Computed values

formula & system & functional & a$_{iso}$(¹⁷O) [MHz] & ¹⁷O anisotropic hfi parameter (A∥ − a)/2 [MHz] & net spin within the atom's Voronoi cell [electrons] \\
\hline
low quartz (silicon dioxide) & gold atom occupying a silicon lattice site, charge 0, spin 1/2, about C1 symmetry, nucleus: O with 1 Si at 1.65 Å and 1 Au at 1.89 Å, 3.69 Å from the atom with the most spin & PBEsol on HSE06 geometries & -6.64 & -43.3 & 0.263 \\